When gaseous SiHMeCl (name: chlorohydrido(methyl)silicon) is calculated with ωB97M-V without VV10//ωB97X-D3(BJ), the net dipole moment is 1.83 D.
When gaseous GeMe3(nPr) is calculated with PBE0-D3(BJ), the permanent electric dipole moment is 0.04 D, the highest occupied molecular orbital (HOMO) energy is -7.57 eV, the calculated ε_LUMO − ε_HOMO is 7.31 eV, the zero-point vibrational energy is 534.3 kJ/mol, the standard entropy S° at 298 K is 451 J/(mol K) and the harmonic IR peak position of the most intense band is 837 cm^-1.
We ran scalar-relativistic r2SCAN on an isolated neutral In–La atom pair (lowest-energy state found, μ > 0 for La(δ+) polarity) and found that its μ(R = 0.8 Å) is -1.47 D, its μ(R = 0.9 Å) is -0.03 D, its μ(R = 1 Å) is 1.66 D, its μ(R = 1.1 Å) is 3.52 D, its μ(R = 1.2 Å) is 4.96 D and its μ(R = 1.3 Å) is 6.00 D.
When gaseous NiCl2(cod) (name: dichloro(1,5-cyclooctadiene)nickel) is calculated with ωB97M-V without VV10//ωB97X-D3(BJ), the net dipole moment is 7.19 D.
We ran scalar-relativistic r2SCAN on an isolated neutral Zn–Ir atom pair (lowest-energy state found, μ > 0 for Ir(δ+) polarity) and found that its μ(R = 0.35 Å) is -2.44 D, its μ(R = 0.4 Å) is -2.12 D, its μ(R = 0.45 Å) is -1.22 D, its μ(R = 0.5 Å) is 0.74 D, its μ(R = 0.6 Å) is 2.37 D and its μ(R = 0.7 Å) is 2.14 D.
We ran ωB97M-V without VV10//ωB97X-D3(BJ) on gaseous CaMe2 (name: dimethylcalcium) and found that its net dipole moment is 4.08 D.
When gaseous Mn(thd)2 (thd: 2,2,6,6-tetramethyl-3,5-heptanedionato) is calculated with PBE0-D3(BJ), the permanent electric dipole moment is 0.00 D, the highest occupied molecular orbital (HOMO) energy is -5.92 eV, the calculated ε_LUMO − ε_HOMO is 4.43 eV, the zero-point vibrational energy is 1481.8 kJ/mol, the standard entropy S° at 298 K is 842 J/(mol K) and the harmonic IR peak position of the most intense band is 1626 cm^-1.
When an isolated pair of neutral Mn and Rb atoms (lowest electronic state found, positive if the Rb end is positive) is calculated with scalar-relativistic r2SCAN, the μ(R = 1.2 Å) is -0.53 D, the μ(R = 1.3 Å) is -0.26 D, the μ(R = 1.4 Å) is 0.05 D, the μ(R = 1.5 Å) is 0.94 D, the μ(R = 1.6 Å) is 1.89 D and the μ(R = 1.8 Å) is 5.33 D.
When an isolated pair of neutral Sb and Te atoms (lowest electronic state found, positive if the Te end is positive) is calculated with scalar-relativistic r2SCAN, the μ(R = 0.8 Å) is -1.64 D, the μ(R = 0.9 Å) is 0.28 D, the μ(R = 1 Å) is 0.59 D, the μ(R = 1.1 Å) is 0.74 D, the μ(R = 1.2 Å) is 0.80 D and the μ(R = 1.3 Å) is 0.82 D.
We ran ωB97M-V without VV10//ωB97X-D3(BJ) on gaseous ZnMe(CH2tBu) (name: methyl(neopentyl)zinc) and found that its net dipole moment is 0.28 D.
When gaseous GaMe(NMe2)2 is calculated with PBE0-D3(BJ), the permanent electric dipole moment is 0.22 D, the highest occupied molecular orbital (HOMO) energy is -5.65 eV, the calculated ε_LUMO − ε_HOMO is 5.35 eV, the zero-point vibrational energy is 524.5 kJ/mol, the standard entropy S° at 298 K is 471 J/(mol K) and the harmonic IR peak position of the most intense band is 2963 cm^-1.
When an isolated neutral Fe–Co atom pair (lowest-energy state found, μ > 0 for Co(δ+) polarity) is calculated with scalar-relativistic r2SCAN, the μ(R = 0.6 Å) is -0.21 D, the μ(R = 0.7 Å) is -0.82 D, the μ(R = 0.8 Å) is -0.47 D, the μ(R = 0.9 Å) is -0.79 D, the μ(R = 1 Å) is -0.04 D and the μ(R = 1.1 Å) is -0.05 D.
When gaseous Ga(C17H30N3)(Me)2 (C17H30N3 has SMILES C1CCC(N=C([N-]C2CCCCC2)N2CCCC2)CC1) (from the crystal with space group Pbcn, 4 formula units per primitive cell, hypothetical packing copied from the Al analogue) is calculated with rev-vdW-DF2, the permanent electric dipole moment (μ) is 4.51 D, the average length of the Ga–N bonds is 2.031 angstrom and the average length of the Ga–C bonds is 1.979 angstrom.
When gaseous AlF(OH)2 is calculated with PBE0-D3(BJ), the permanent electric dipole moment is 1.88 D, the highest occupied molecular orbital (HOMO) energy is -9.44 eV, the calculated ε_LUMO − ε_HOMO is 8.30 eV, the zero-point vibrational energy is 79.4 kJ/mol, the standard entropy S° at 298 K is 306 J/(mol K) and the harmonic IR peak position of the most intense band is 331 cm^-1.
When an isolated neutral Ba–La atom pair (lowest-energy state found, μ > 0 for La(δ+) polarity) is calculated with scalar-relativistic r2SCAN, the μ(R = 0.8 Å) is -0.26 D, the μ(R = 0.9 Å) is 0.29 D, the μ(R = 1 Å) is 0.44 D, the μ(R = 1.1 Å) is 0.30 D, the μ(R = 1.2 Å) is 0.05 D and the μ(R = 1.3 Å) is 0.01 D.
We ran ωB97X-D3(BJ) on gaseous InCl3 and found that its net dipole moment is 0.01 D.